Computed values

With PBEsol, we obtain for Ir/Ir(111), single adatom at a B-type step with alternating Ir and Mg edge atoms (remark: the same calculation in r2SCAN+rVV10 missed its lab check on metal adatoms; the adatom is metastable, as it's lower once it enters or rearranges the surface; the added element's arrangement is assumed) an adsorption energy at the step's foot, from the free atom (negative if bound) of -7.256 eV.

With RPBE, we obtain for Ru adatom on Ru(0001) at a B step with a triangular microfacet and W at every third edge site (remark: the same calculation in r2SCAN+rVV10 missed its lab check on metal adatoms; the added element's arrangement is assumed) an adsorption energy at the step's foot, from the free atom (negative if bound) of -5.403 eV.